Relaxed structures from a DFT study of Au on Ge's site at the Lomer edge dislocation in Ge (Fd-3m)

They can include metastable forms and reference structures, such as a clean host or a free molecule. Learned potentials proposed many of the starting structures, and made any amorphous part.

The defect in the dipole's cell (AuGe559, charge -1), relaxed in r2SCAN:
560
Lattice="19.962 -20.1924 -2.0262 19.9653 20.1924 1.9898 0 0 16.0607" pbc="T T T"
Ge 20.049 -18.032 -0.025
Ge 22.154 -16.588 -0.026
Ge 18.17 -16.548 -0.023
Ge 20.484 -12.269 -0.021
Ge 24.499 -12.268 -0.026
Ge 16.577 -12.209 -0.016
Ge 12.643 -12.083 -0.01
Ge 14.649 -10.764 -0.013
Ge 18.552 -10.793 -0.017
Ge 22.495 -10.82 -0.024
Ge 26.569 -10.846 -0.028
Ge 8.621 -6.769 -0.002
Ge 12.627 -6.773 -0.009
Ge 16.51 -6.611 -0.013
Ge 20.389 -6.493 -0.019
Ge 24.426 -6.453 -0.024
Ge 28.563 -6.307 -0.029
Ge 32.674 -6.309 -0.034
Ge 10.626 -5.478 -0.004
Ge 6.749 -5.267 0.004
Ge 14.496 -5.271 -0.009
Ge 18.347 -5.061 -0.015
Ge 22.332 -5.037 -0.019
Ge 26.401 -4.959 -0.025
Ge 34.84 -4.967 -0.039
Ge 30.619 -4.778 -0.033
Ge 9.395 -1.309 -0.007
Ge 11.886 -1.315 -0.009
Ge 5.648 -0.808 -0.007
Ge 15.647 -0.825 -0.015
Ge 19.683 -0.751 -0.016
Ge 1.61 -0.741 -0.012
Ge 23.725 -0.697 -0.018
Ge 37.498 -0.692 -0.046
Ge 27.83 -0.558 -0.024
Ge 33.394 -0.553 -0.036
Ge 18.925 15.206 1.92
Ge 19.692 -19.441 1.983
Ge 22.334 -15.154 1.983
Ge 18.352 -15.129 1.986
Ge 20.392 -13.697 1.985
Ge 24.425 -13.736 1.981
Ge 16.512 -13.581 1.991
Ge 10.616 -9.422 2
Ge 14.646 -9.423 1.994
Ge 18.551 -9.398 1.99
Ge 22.496 -9.367 1.984
Ge 26.572 -9.341 1.98
Ge 30.618 -9.335 1.974
Ge 8.593 -8.1 2.006
Ge 12.637 -8.104 1.998
Ge 16.576 -7.982 1.994
Ge 20.482 -7.92 1.989
Ge 24.5 -7.92 1.983
Ge 28.589 -7.827 1.977
Ge 10.639 -4.174 2
Ge 6.863 -3.897 2.005
Ge 14.415 -3.907 1.997
Ge 18.168 -3.642 1.991
Ge 22.153 -3.602 1.988
Ge 26.271 -3.496 1.983
Ge 34.97 -3.498 1.965
Ge 30.621 -3.242 1.975
Ge 8.869 -2.596 2.001
Ge 12.413 -2.603 1.999
Ge 5.197 -2.197 2.002
Ge 16.092 -2.222 1.993
Ge 20.046 -2.158 1.991
Ge 24.069 -2.114 1.989
Ge 37.167 -2.115 1.963
Ge 28.244 -1.973 1.983
Ge 32.993 -1.975 1.97
Ge 8.282 1.978 2
Ge 13.011 1.966 1.993
Ge 4.109 2.117 2.001
Ge 17.182 2.107 1.991
Ge 21.203 2.151 1.99
Ge 25.153 2.215 1.989
Ge 36.062 2.225 1.968
Ge 28.833 2.601 1.983
Ge 32.377 2.602 1.98
Ge 10.644 3.244 1.995
Ge 6.306 3.5 1.999
Ge 14.98 3.488 1.991
Ge 19.096 3.596 1.993
Ge 23.08 3.637 1.993
Ge 26.827 3.904 1.989
Ge 34.38 3.907 1.975
Ge 30.604 4.176 1.982
Ge 8.621 7.83 1.996
Ge 12.67 7.826 1.99
Ge 16.722 7.87 1.962
Ge 20.747 7.908 1.985
Ge 24.627 8.003 2.014
Ge 28.574 8.111 1.992
Ge 10.647 9.335 1.993
Ge 14.684 9.334 1.986
Ge 18.703 9.306 1.958
Ge 22.637 9.439 2.049
Ge 26.561 9.435 1.997
Ge 30.589 9.432 1.984
Ge 24.684 13.597 2.002
Ge 16.864 13.74 1.985
Ge 20.842 13.751 2.029
Ge 22.863 15.176 1.961
Ge 18.827 10.718 3.94
Ge 20.05 -18.03 3.99
Ge 22.156 -16.586 3.991
Ge 18.171 -16.547 3.992
Ge 20.486 -12.268 3.993
Ge 24.502 -12.268 3.988
Ge 16.579 -12.208 3.997
Ge 12.647 -12.082 4.002
Ge 14.653 -10.763 4.001
Ge 18.554 -10.792 3.997
Ge 22.497 -10.819 3.991
Ge 26.572 -10.846 3.987
Ge 8.644 -6.769 4.013
Ge 12.638 -6.773 4.005
Ge 16.515 -6.61 4.002
Ge 20.392 -6.492 3.996
Ge 24.43 -6.452 3.991
Ge 28.569 -6.307 3.985
Ge 32.687 -6.313 3.973
Ge 10.642 -5.475 4.008
Ge 6.788 -5.256 4.016
Ge 14.504 -5.268 4.004
Ge 18.352 -5.059 3.999
Ge 22.335 -5.036 3.995
Ge 26.405 -4.959 3.99
Ge 34.862 -4.976 3.962
Ge 30.628 -4.78 3.981
Ge 9.397 -1.309 4.009
Ge 11.888 -1.316 4.007
Ge 5.649 -0.807 4.012
Ge 15.649 -0.825 4.001
Ge 19.683 -0.75 3.999
Ge 1.613 -0.744 4.004
Ge 23.725 -0.697 3.997
Ge 37.503 -0.69 3.968
Ge 27.832 -0.558 3.991
Ge 33.395 -0.553 3.977
Ge 7.872 0.566 4.009
Ge 13.419 0.551 4.002
Ge 3.766 0.701 4.01
Ge 17.525 0.69 3.999
Ge 21.567 0.744 3.998
Ge 25.602 0.819 3.996
Ge 35.623 0.824 3.974
Ge 29.361 1.311 3.99
Ge 31.855 1.311 3.987
Ge 10.649 4.779 4.003
Ge 14.852 4.947 4
Ge 6.439 4.962 4.006
Ge 18.916 5.029 4
Ge 22.892 5.052 4.002
Ge 26.739 5.265 3.997
Ge 34.465 5.269 3.982
Ge 30.601 5.479 3.99
Ge 8.596 6.311 4.004
Ge 12.698 6.308 3.999
Ge 16.819 6.441 3.997
Ge 20.855 6.489 4.003
Ge 24.723 6.609 4.006
Ge 28.6 6.775 3.996
Ge 32.598 6.777 3.985
Ge 14.716 10.845 3.988
Ge 26.536 10.779 4.004
Ge 16.835 12.225 3.97
Ge 24.581 12.225 4.017
Au 20.694 12.299 3.991
Ge 12.691 12.357 3.995
Ge 19.12 16.583 3.97
Ge 23.103 16.563 3.989
Ge 21.216 18.041 3.985
Ge 22.622 10.77 4.126
Ge 19.689 -19.437 5.997
Ge 22.335 -15.15 5.997
Ge 18.352 -15.126 5.998
Ge 20.392 -13.694 5.999
Ge 24.427 -13.734 5.996
Ge 16.512 -13.578 6.004
Ge 10.636 -9.426 6.017
Ge 14.655 -9.424 6.009
Ge 18.556 -9.398 6.006
Ge 22.499 -9.367 5.999
Ge 26.575 -9.341 5.995
Ge 30.621 -9.333 5.989
Ge 8.622 -8.102 6.019
Ge 12.649 -8.103 6.013
Ge 16.582 -7.981 6.009
Ge 20.486 -7.92 6.004
Ge 24.503 -7.919 5.998
Ge 28.591 -7.827 5.992
Ge 10.642 -4.174 6.016
Ge 6.867 -3.892 6.022
Ge 14.418 -3.908 6.013
Ge 18.169 -3.643 6.006
Ge 22.154 -3.602 6.003
Ge 26.273 -3.496 5.998
Ge 34.973 -3.506 5.971
Ge 30.623 -3.244 5.989
Ge 8.874 -2.595 6.018
Ge 12.416 -2.603 6.016
Ge 5.219 -2.176 6.038
Ge 16.094 -2.222 6.009
Ge 20.046 -2.158 6.007
Ge 24.07 -2.114 6.004
Ge 37.174 -2.126 5.963
Ge 28.246 -1.973 5.997
Ge 32.996 -1.978 5.981
Ge 8.283 1.978 6.017
Ge 13.012 1.966 6.01
Ge 4.11 2.118 6.018
Ge 17.183 2.107 6.008
Ge 21.203 2.151 6.007
Ge 25.155 2.214 6.005
Ge 36.063 2.225 5.981
Ge 28.834 2.601 5.998
Ge 32.378 2.602 5.994
Ge 10.646 3.245 6.011
Ge 6.307 3.5 6.015
Ge 14.981 3.488 6.01
Ge 19.097 3.596 6.01
Ge 23.081 3.636 6.009
Ge 26.828 3.903 6.006
Ge 34.38 3.907 5.989
Ge 30.604 4.176 5.997
Ge 8.625 7.831 6.011
Ge 12.679 7.828 6.006
Ge 16.748 7.888 6.019
Ge 20.752 7.9 6.024
Ge 24.679 7.949 6.034
Ge 28.585 8.109 6.002
Ge 10.652 9.336 6.008
Ge 14.696 9.337 5.997
Ge 18.735 9.341 5.979
Ge 26.574 9.43 6.007
Ge 30.596 9.433 5.996
Ge 24.736 13.606 6.013
Ge 16.887 13.714 5.969
Ge 21.023 13.7 5.982
Ge 19.003 15.106 5.953
Ge 22.944 15.214 6.046
Ge 22.702 9.35 6.073
Ge 20.049 -18.024 8.004
Ge 22.156 -16.582 8.004
Ge 18.169 -16.542 8.003
Ge 20.487 -12.268 8.009
Ge 24.503 -12.268 8.004
Ge 16.581 -12.209 8.014
Ge 12.651 -12.085 8.019
Ge 10.636 -10.763 8.024
Ge 14.655 -10.764 8.017
Ge 18.555 -10.793 8.013
Ge 22.498 -10.819 8.006
Ge 26.573 -10.845 8.002
Ge 8.638 -6.77 8.027
Ge 12.635 -6.773 8.021
Ge 16.514 -6.611 8.017
Ge 20.392 -6.493 8.011
Ge 24.429 -6.452 8.006
Ge 28.565 -6.307 8
Ge 32.674 -6.309 7.991
Ge 10.636 -5.476 8.023
Ge 6.777 -5.258 8.029
Ge 14.502 -5.27 8.02
Ge 18.351 -5.06 8.014
Ge 22.334 -5.036 8.011
Ge 26.403 -4.958 8.005
Ge 34.835 -4.96 7.985
Ge 30.62 -4.778 7.998
Ge 9.4 -1.306 8.025
Ge 11.891 -1.317 8.024
Ge 5.662 -0.797 8.041
Ge 15.649 -0.825 8.017
Ge 19.684 -0.751 8.016
Ge 1.61 -0.738 8.023
Ge 23.726 -0.697 8.013
Ge 37.507 -0.698 7.978
Ge 27.832 -0.559 8.006
Ge 33.395 -0.557 7.99
Ge 7.881 0.573 8.031
Ge 13.42 0.552 8.019
Ge 3.77 0.701 8.027
Ge 17.525 0.689 8.016
Ge 21.567 0.743 8.014
Ge 25.603 0.818 8.012
Ge 35.625 0.819 7.981
Ge 29.363 1.31 8.006
Ge 31.857 1.31 8
Ge 10.651 4.781 8.018
Ge 14.849 4.942 8.024
Ge 6.44 4.963 8.022
Ge 18.915 5.021 8.023
Ge 22.897 5.046 8.022
Ge 26.751 5.253 8.023
Ge 34.464 5.274 7.993
Ge 30.603 5.479 8.004
Ge 8.598 6.312 8.019
Ge 12.7 6.31 8.014
Ge 16.818 6.43 8.023
Ge 20.856 6.475 8.025
Ge 24.74 6.588 8.039
Ge 28.602 6.775 8.01
Ge 32.598 6.78 7.998
Ge 14.706 10.847 8.003
Ge 18.789 10.824 7.975
Ge 22.689 10.792 8.047
Ge 26.582 10.771 8.016
Ge 24.658 12.219 8.014
Ge 16.781 12.267 7.991
Ge 20.788 12.31 7.996
Ge 12.689 12.363 8.009
Ge 19.134 16.569 7.975
Ge 23.129 16.603 8.046
Ge 21.217 18.044 8.004
Ge 19.686 -19.432 10.007
Ge 22.335 -15.151 10.014
Ge 18.352 -15.128 10.016
Ge 20.392 -13.696 10.015
Ge 24.427 -13.734 10.011
Ge 16.512 -13.581 10.02
Ge 10.633 -9.425 10.031
Ge 14.654 -9.424 10.025
Ge 18.555 -9.399 10.021
Ge 22.498 -9.367 10.014
Ge 26.574 -9.341 10.01
Ge 30.617 -9.332 10.005
Ge 8.619 -8.101 10.036
Ge 12.648 -8.104 10.029
Ge 16.581 -7.982 10.024
Ge 20.485 -7.92 10.019
Ge 24.501 -7.919 10.013
Ge 28.588 -7.825 10.008
Ge 10.637 -4.175 10.031
Ge 6.865 -3.899 10.038
Ge 14.416 -3.91 10.028
Ge 18.167 -3.643 10.022
Ge 22.153 -3.603 10.019
Ge 26.27 -3.495 10.014
Ge 34.96 -3.495 9.995
Ge 30.617 -3.241 10.006
Ge 8.868 -2.596 10.032
Ge 12.413 -2.608 10.031
Ge 5.196 -2.203 10.036
Ge 16.092 -2.224 10.024
Ge 20.045 -2.16 10.022
Ge 24.069 -2.115 10.02
Ge 37.154 -2.105 9.989
Ge 28.243 -1.972 10.014
Ge 32.987 -1.97 10
Ge 8.293 1.987 10.032
Ge 13.01 1.963 10.029
Ge 4.11 2.123 10.032
Ge 17.181 2.103 10.026
Ge 21.204 2.147 10.025
Ge 25.155 2.212 10.022
Ge 36.062 2.23 9.988
Ge 28.837 2.596 10.018
Ge 32.379 2.6 10.009
Ge 10.649 3.249 10.027
Ge 6.31 3.502 10.03
Ge 14.979 3.483 10.03
Ge 19.096 3.59 10.029
Ge 23.081 3.632 10.028
Ge 26.834 3.896 10.029
Ge 34.379 3.91 9.996
Ge 30.605 4.175 10.011
Ge 8.627 7.832 10.027
Ge 12.681 7.83 10.021
Ge 16.764 7.919 10.014
Ge 20.767 7.917 10.024
Ge 24.664 7.978 10.035
Ge 28.589 8.106 10.019
Ge 10.654 9.338 10.023
Ge 14.695 9.346 10.014
Ge 18.764 9.379 9.998
Ge 22.694 9.399 10.049
Ge 26.585 9.429 10.023
Ge 24.733 13.588 10.024
Ge 16.846 13.734 10.003
Ge 20.876 13.7 10.028
Ge 18.935 15.159 9.998
Ge 22.903 15.15 10.025
Ge 20.048 -18.03 12.021
Ge 22.154 -16.587 12.019
Ge 18.169 -16.546 12.022
Ge 20.486 -12.269 12.025
Ge 24.501 -12.268 12.019
Ge 16.579 -12.21 12.029
Ge 12.649 -12.086 12.033
Ge 14.653 -10.765 12.032
Ge 18.554 -10.793 12.028
Ge 22.497 -10.82 12.022
Ge 26.571 -10.845 12.018
Ge 8.633 -6.77 12.044
Ge 12.632 -6.773 12.036
Ge 16.513 -6.612 12.033
Ge 20.39 -6.493 12.026
Ge 24.427 -6.452 12.022
Ge 28.563 -6.306 12.017
Ge 32.67 -6.308 12.01
Ge 10.633 -5.476 12.039
Ge 6.77 -5.259 12.049
Ge 14.499 -5.27 12.036
Ge 18.349 -5.061 12.03
Ge 22.332 -5.037 12.026
Ge 26.401 -4.958 12.021
Ge 34.828 -4.957 12.004
Ge 30.616 -4.776 12.015
Ge 9.394 -1.312 12.042
Ge 11.884 -1.323 12.039
Ge 5.656 -0.801 12.035
Ge 15.646 -0.828 12.032
Ge 19.683 -0.754 12.031
Ge 1.61 -0.731 12.033
Ge 23.726 -0.698 12.029
Ge 37.489 -0.668 11.988
Ge 27.831 -0.558 12.024
Ge 33.393 -0.552 12.009
Ge 13.414 0.542 12.033
Ge 7.878 0.57 12.033
Ge 3.768 0.703 12.035
Ge 17.524 0.685 12.031
Ge 21.567 0.74 12.031
Ge 25.603 0.817 12.029
Ge 35.613 0.841 11.994
Ge 29.362 1.311 12.026
Ge 31.855 1.313 12.02
Ge 10.652 4.782 12.034
Ge 6.44 4.963 12.037
Ge 14.858 4.956 12.029
Ge 18.92 5.031 12.032
Ge 22.897 5.056 12.032
Ge 26.741 5.267 12.034
Ge 34.468 5.266 12.01
Ge 30.604 5.477 12.02
Ge 8.598 6.313 12.034
Ge 12.701 6.312 12.03
Ge 16.831 6.455 12.026
Ge 20.858 6.493 12.034
Ge 24.729 6.611 12.043
Ge 28.605 6.774 12.026
Ge 32.602 6.774 12.015
Ge 14.697 10.848 12.024
Ge 18.763 10.819 12.019
Ge 26.58 10.77 12.031
Ge 24.656 12.219 12.036
Ge 16.764 12.275 12.018
Ge 20.761 12.283 12.032
Ge 12.682 12.366 12.027
Ge 19.107 16.597 12.008
Ge 23.091 16.56 12.034
Ge 21.211 18.045 12.017
Ge 22.685 10.798 12.055
Ge 19.687 -19.44 14.026
Ge 22.333 -15.153 14.029
Ge 18.351 -15.129 14.032
Ge 20.391 -13.697 14.031
Ge 24.424 -13.736 14.026
Ge 16.511 -13.581 14.037
Ge 10.629 -9.425 14.046
Ge 14.651 -9.424 14.04
Ge 18.553 -9.399 14.037
Ge 22.497 -9.368 14.03
Ge 26.572 -9.341 14.026
Ge 30.615 -9.333 14.021
Ge 12.644 -8.104 14.044
Ge 16.579 -7.982 14.04
Ge 20.483 -7.921 14.034
Ge 24.5 -7.92 14.029
Ge 28.587 -7.826 14.024
Ge 10.634 -4.177 14.048
Ge 14.414 -3.91 14.044
Ge 18.166 -3.644 14.037
Ge 22.151 -3.603 14.034
Ge 26.268 -3.496 14.029
Ge 34.96 -3.495 14.013
Ge 30.617 -3.238 14.023
Ge 8.863 -2.601 14.05
Ge 12.41 -2.609 14.048
Ge 5.2 -2.185 14.035
Ge 16.09 -2.225 14.04
Ge 20.044 -2.161 14.038
Ge 24.067 -2.116 14.035
Ge 37.135 -2.081 13.987
Ge 28.241 -1.973 14.029
Ge 32.987 -1.972 14.017
Ge 8.282 1.978 14.045
Ge 13.007 1.963 14.034
Ge 4.109 2.118 14.046
Ge 17.182 2.105 14.035
Ge 21.204 2.15 14.036
Ge 25.155 2.216 14.035
Ge 36.061 2.225 14.013
Ge 28.831 2.605 14.033
Ge 32.378 2.603 14.028
Ge 10.643 3.244 14.04
Ge 6.306 3.5 14.044
Ge 14.977 3.48 14.03
Ge 19.098 3.593 14.037
Ge 23.082 3.636 14.037
Ge 26.825 3.908 14.042
Ge 34.38 3.908 14.021
Ge 30.604 4.178 14.029
Ge 8.624 7.831 14.042
Ge 12.678 7.829 14.037
Ge 16.758 7.917 14.036
Ge 20.762 7.92 14.042
Ge 28.585 8.108 14.033
Ge 10.651 9.338 14.04
Ge 14.69 9.346 14.034
Ge 18.755 9.377 14.038
Ge 26.579 9.431 14.041
Ge 30.598 9.43 14.028
Ge 24.723 13.589 14.045
Ge 16.841 13.74 14.028
Ge 20.861 13.703 14.037
Ge 22.893 15.149 14.041
Ge 18.927 15.17 14.016
Ge 8.613 -8.102 14.052
Ge 6.853 -3.897 14.057
Ge 24.651 7.989 14.051
Ge 22.68 9.414 14.073
Ge 13.418 0.552 16.046
Ge 17.524 0.69 16.044
Ge 21.566 0.744 16.043
Ge 25.601 0.819 16.042
Ge 35.622 0.825 16.022
Ge 29.361 1.311 16.036
Ge 31.855 1.311 16.034
Ge 10.647 4.778 16.047
Ge 14.841 4.935 16.032
Ge 18.915 5.026 16.042
Ge 22.894 5.052 16.043
Ge 34.463 5.271 16.029
Ge 30.598 5.481 16.037
Ge 8.594 6.311 16.049
Ge 12.695 6.307 16.043
Ge 16.808 6.42 16.024
Ge 20.858 6.483 16.043
Ge 28.597 6.779 16.043
Ge 32.596 6.778 16.032
Ge 14.695 10.847 16.042
Ge 26.57 10.774 16.048
Ge 16.765 12.273 16.039
Ge 12.681 12.365 16.045
Ge 19.088 16.638 16.001
Ge 23.105 16.588 16.034
Ge 21.209 18.053 16.021
Ge 7.87 0.565 16.053
Ge 3.764 0.7 16.053
Ge 6.437 4.962 16.052
Ge 26.731 5.276 16.051
Ge 24.714 6.622 16.061
Ge 18.768 10.824 16.052
Ge 22.657 10.82 16.084
Ge 24.643 12.22 16.058
Ge 20.748 12.332 16.074
